DFT results

According to RPBE on r2SCAN geometries, K on W's site in WC (space group P-6m2) (rich limits set by the pure elements or spontaneous vacancies, ignoring other compounds) (remark: not checked against measurements; may not be converged with the cell's size) has a solution energy of K under W-rich conditions, relative to bulk K of 11.05 eV and a solution energy of K under C-rich conditions, relative to bulk K of 10.65 eV.

At the RPBE on r2SCAN geometries level, an Y_Si center in orthorhombic TiSi₂ (space group #63) (the lowest of the inequivalent sites, rich limits set by the pure elements or spontaneous vacancies, ignoring other compounds) (remark: not checked against measurements) shows a solution energy of Y under Ti-rich conditions, relative to bulk Y of 1.37 eV and a solution energy of Y under Si-rich conditions, relative to bulk Y of 2.06 eV.

At the r2SCAN meta-GGA level, a Bᵢ center in orthorhombic MoN (space group #62) (most stable site, B takes a site of N and pushes that atom out, B next to 1 N, host N displaced off the lattice sites, B taken from B2H6 with release of H2) (remark: not checked against measurements; the defect's cell may have distorted, which slightly raises its energy) shows a dissolution energy neglecting zero-point vibrations of 3.51 eV and an E_sol (with ZPE) of 3.20 eV.

According to PBEsol on rescaled r2SCAN geometries, O bound to the Al vacancy in hexagonal Ti₂AlN (space group #194) (O next to 3 Ti, including the vacancy's formation, O taken from O2 gas, removed Al referred to the pure element) (remark: not checked against measurements) has a dissolution energy neglecting zero-point vibrations of -1.09 eV and a ΔE_sol (with r2SCAN ZPE correction) of -1.06 eV.

According to r2SCAN meta-GGA, Cl trapped at a vacancy of Nb in NbN (space group P-6m2) (Cl next to 6 N and 8 Nb, including the vacancy's formation, Cl taken from HCl with release of H2, removed Nb referred to the pure element) (remark: not checked against measurements) has a dissolution energy neglecting zero-point vibrations of 7.83 eV and an E_sol (with ZPE) of 7.83 eV.

At the optB86b-vdW on r2SCAN geometries level, Cd on Si's site in IrSi (space group Pnma) (remark: not checked against measurements) shows a solution energy of Cd relative to bulk Cd and bulk Si of 2.66 eV.

According to optB86b-vdW on r2SCAN geometries, an Ag_V center in trigonal V₂N (space group #162) (remark: not checked against measurements) has a solution energy of Ag relative to bulk Ag and bulk V of 4.24 eV.

At the r2SCAN+rVV10 level, one Ar atom in non-crystalline GeSe (at one cell's lowest site, centred 3.42 Å from the nearest atom of the undisturbed glass, closest contact Ar to Se 3.55 Å) (remark: not checked against measurements; a learned potential made the glass) shows a solution energy (relative to the free gas, negative if bound) of -0.25 eV and a ZPE term in the dissolution energy of 0.01 eV.

According to RPBE on rescaled r2SCAN geometries, Cl bound to the C vacancy in cubic TiC (space group #225) (Cl next to 6 Ti and 12 C, including the vacancy's formation, Cl taken from Cl2 gas, removed C referred to the pure element) (remark: not checked against measurements) has a dissolution energy neglecting zero-point vibrations of 0.91 eV and a ΔE_sol (with r2SCAN ZPE correction) of 0.96 eV.

At the DD-PBE0 on r2SCAN geometries level, interstitial Rh in amorphous SrTiO₃ (charge +3, Fermi level at mid-gap, mean over cells' lowest sites) (remark: not checked against measurements; a learned potential made the glass) shows a solution energy with a gas-phase Rh atom as reference of -2.90 eV.

At the optB86b-vdW on r2SCAN geometries level, a Pd_N center in hexagonal TaN (space group #187) (rich limits set by the pure elements or spontaneous vacancies, ignoring other compounds) (remark: not checked against measurements) shows a solution energy of Pd under Ta-rich conditions, relative to bulk Pd of 7.30 eV and a solution energy of Pd under N-rich conditions, relative to bulk Pd of 9.97 eV.

At the r2SCAN meta-GGA level, a Sc_Pt center in cubic PtAl₂ (space group #225) (rich limits set by the pure elements or spontaneous vacancies, ignoring other compounds) (remark: not checked against measurements) shows a solution energy of Sc under Pt-rich conditions, relative to bulk Sc of 4.26 eV and a solution energy of Sc under Al-rich conditions, relative to bulk Sc of 1.36 eV.

At the PBEsol on rescaled r2SCAN geometries level, S bound to a monovacancy in cubic Al (space group #225) (S next to 9 Al, including the vacancy's formation, S taken from H2S with release of H2) (remark: not checked against measurements) shows a dissolution energy neglecting zero-point vibrations of 0.60 eV and a ΔE_sol (with r2SCAN ZPE correction) of 0.49 eV.

According to PBEsol on r2SCAN geometries, one extra Tl atom in porous carbon-doped silicon oxide (SiCOH) with two methyl groups for each three Si (charge 0, mean over cells' lowest sites) (remark: not checked against measurements; the glass is a bond-switching model) has a solution energy referenced to bulk Tl of 1.97 eV and a solution energy with a gas-phase Tl atom as reference of -0.42 eV.

According to RPBE on r2SCAN geometries, a Mg_Ta center in cubic TaC (space group #225) (rich limits set by the pure elements or spontaneous vacancies, ignoring other compounds) (remark: not checked against measurements) has a solution energy of Mg under Ta-rich conditions, relative to bulk Mg of 0.44 eV and a solution energy of Mg under C-rich conditions, relative to bulk Mg of 0.02 eV.

At the r2SCAN+rVV10 on r2SCAN geometries level, an extra Mo atom in amorphous Ge2As3Se5 (charge +1, Fermi level at mid-gap, mean over cells' lowest sites) (remark: not checked against measurements; a learned potential made the glass; the guest binds to a flaw of the glass in some cells) shows a solution energy referenced to bulk Mo of 0.68 eV and a solution energy with a gas-phase Mo atom as reference of -5.31 eV.

According to r2SCAN+rVV10 on rescaled r2SCAN geometries, F trapped at a vacancy of N in Ta5N6 (space group P63/mcm) (F next to 4 Ta and 4 N, including the vacancy's formation, F taken from F2 gas, removed N referred to the pure element) (remark: not checked against measurements; the real crystal is probably full of vacancies, unlike this ideal one) has a dissolution energy neglecting zero-point vibrations of -0.43 eV and a ΔE_sol (with r2SCAN ZPE correction) of -0.41 eV.

At the r2SCAN meta-GGA level, B bound to the Nb vacancy in tetragonal Nb₄N₃ (space group #139) (the lowest of the inequivalent Nb sites, B next to 5 Nb, including the vacancy's formation, B taken from α-rhombohedral B, removed Nb referred to the pure element) (remark: not checked against measurements; a site further from the vacancy may bind it more) shows a dissolution energy neglecting zero-point vibrations of 0.83 eV.

At the PBEsol on r2SCAN geometries level, a Cd_Zr center in orthorhombic ZrSi₂ (space group #63) (remark: not checked against measurements) shows a solution energy of Cd relative to bulk Cd and bulk Zr of 4.76 eV.

According to r2SCAN meta-GGA, interstitial Re in amorphous NbN (relaxed from the largest voids, mean over sites) (remark: not checked against measurements; a learned potential made the glass; the glass settled further at some sites) has a solution energy referenced to bulk Re of 1.44 eV.

According to r2SCAN on r2SCAN+rVV10 geometries, one HF molecule in amorphous SiOₓ with x = 1.75 (modelled as Si40O70) (at one cell's lowest site, centred 2.61 Å from the nearest atom of the undisturbed glass, closest contact H to O 1.67 Å) (remark: not checked against measurements; the glass is a bond-switching model) has a solution energy (relative to the free gas, negative if bound) of -0.52 eV.

At the RPBE on r2SCAN geometries level, Ni on Al's site in OsAl (space group Pm-3m) (remark: not checked against measurements) shows a solution energy of Ni relative to bulk Ni and bulk Al of 1.38 eV.

According to optB86b-vdW on r2SCAN geometries, a Cu_Ni center in trigonal Ni₂Al₃ (space group #164) (remark: not checked against measurements) has a solution energy of Cu relative to bulk Cu and bulk Ni of 0.84 eV.

According to PBEsol on r2SCAN geometries, a Pd_Si center in hexagonal Ti₃SiC₂ (space group #194) (remark: not checked against measurements) has a solution energy of Pd relative to bulk Pd and bulk Si of 0.79 eV.

According to PBE0-D3(BJ) on r2SCAN+rVV10 geometries, one triplet O2 molecule in amorphous SnO2 (at one cell's lowest site, centred 2.67 Å from the nearest atom of the undisturbed glass, closest contact O to O 2.63 Å) (remark: not checked against measurements; a learned potential made the glass; the search can miss sites where the gas takes an electron or reacts) has a solution energy (relative to the free gas, negative if bound) of -0.01 eV.

At the DD-PBE0 on r2SCAN geometries level, a single Mo interstitial in densified amorphous SiO₂ (charge +2, Fermi level at mid-gap, mean over cells' lowest sites) (remark: not checked against measurements; the glass is a bond-switching model) shows a solution energy with a gas-phase Mo atom as reference of -1.75 eV.

At the r2SCAN meta-GGA level, In on N's site in TiAlN2 (space group I41/amd) (an ordered alloy) (remark: not checked against measurements) shows an E_sol(In) vs. bulk In and N₂ of 14.35 eV.

According to PBE0-D3(BJ) on r2SCAN+rVV10 geometries, one HF molecule in borosilicate glass with a 4:15 molar ratio of boron to silicon (model composition Si₃₀B₈O₇₂) (at one cell's lowest site, centred 2.69 Å from the nearest atom of the undisturbed glass, closest contact H to O 1.75 Å) (remark: not checked against measurements; the glass is a bond-switching model) has a solution energy (relative to the free gas, negative if bound) of -0.42 eV.

According to optB86b-vdW on r2SCAN geometries, a vanadium dopant on a Sc site in cubic ScAl (space group #221) (remark: not checked against measurements) has a solution energy of V relative to bulk V and bulk Sc of 1.53 eV.

At the r2SCAN meta-GGA level, an extra Si atom in amorphous Ni60Nb40 (relaxed from the largest voids, mean over sites) (remark: not checked against measurements; a learned potential made the glass) shows a solution energy referenced to bulk Si of -1.20 eV and an E_sol at the TS of the minimum-barrier hop (vs. bulk Si) of 0.21 eV.

At the r2SCAN meta-GGA level, a La_Ni center in cubic NiSi₂ (space group #225) (remark: not checked against measurements) shows a solution energy of La relative to bulk La and bulk Ni of 6.30 eV.

According to PBEsol on rescaled r2SCAN geometries, Br bound to the Au vacancy in cubic AuAl₂ (space group #225) (Br next to 8 Al, including the vacancy's formation, Br taken from Br2 gas, removed Au referred to the pure element) (remark: not checked against measurements) has a dissolution energy neglecting zero-point vibrations of 2.75 eV and a ΔE_sol (with r2SCAN ZPE correction) of 2.75 eV.